Simulation summary

With r2SCAN, we obtain for Ir5 Rh7 (Cmmm) a Fermi-level DOS including spin-orbit effects of 1.09 per eV per atom and an E_coh (SOC) of 5.76 eV per atom.

Calculations on Ba1 Cu1 Te3 V1 (Cmcm) with r²SCAN+rVV10 yield a Fermi-level DOS including spin-orbit effects of 0.53 per eV per atom.